First-principles data

lithium aluminum selenide [R-3m], neutral point defect V_Al, 28-atom cell | DFT (LDA) | average outward displacement of the defect's nearest neighbors: 0.080 angstrom | largest displacement of a host atom: 0.081 angstrom